According to anisotropic Eliashberg theory in r2SCAN, La5AcIn2 (space group I4/mmm) has a r2SCAN superconducting critical temperature from the anisotropic Eliashberg equations of 13.8 K.